{"compound": "(CH3)2NNH2* dissociation into N(CH3)2* and NH2* on Rh(111) with 7.9 preadsorbed NH per nm²", "system": "supercell area of 1.01 nm²", "method": "harmonic transition-state theory on optB88-vdW//rev-vdW-DF2", "remark": "the same calculation in rev-vdW-DF2 missed its lab check on clean surfaces' barriers; the layer rearranges into a higher form than its reference, and a lower one may exist; may be too fast, as any rise to the separated fragments isn't counted", "log10 of the forward rate constant in s⁻¹ (200 °C)": -2.2, "log10 of the forward rate constant in s⁻¹ (300 °C)": 0.1, "log10 of the forward rate constant in s⁻¹ (400 °C)": 1.7, "log10 of the reaction probability per collision from the gas (300 °C, if the layer doesn't block it)": -10.3}
{"compound": "elementary step cyclo[C(CH2CH2)CHCHCHCH]* + O* -> cyclo[C(CH2CH)CHCHCHCH]* + OH* on the Ir(100) surface", "method": "harmonic transition-state theory on r2SCAN+rVV10//rev-vdW-DF2", "remark": "the same calculation in rev-vdW-DF2 missed its lab check on barriers; a lower minimum lies just before the saddle", "log10 of the forward rate constant in s⁻¹ (200 °C, per site at unit coverages)": 7.5, "log10 of the forward rate constant in s⁻¹ (300 °C, per site at unit coverages)": 8.4, "log10 of the forward rate constant in s⁻¹ (400 °C, per site at unit coverages)": 9.0}